Within AM05, KLaZr2Se6 in P4/mmm (at 4.5 GPa) is found to have a calculated band gap of 0.00 eV. NaLiNb2O6 in R3 was studied in GGA-PBE, where its calculated band gap equals 4.02 eV.